{"compound": "MgZnSn2Se3Te", "space_group": "Cm", "method": "DFT-PBEsol", "remark": "doubtful: the cell and its end members may not have kept one structure", "ΔE_mix vs. Cm Mg2Sn2Se3Te and Cm Zn2Sn2Se3Te [meV/atom]": 9.209}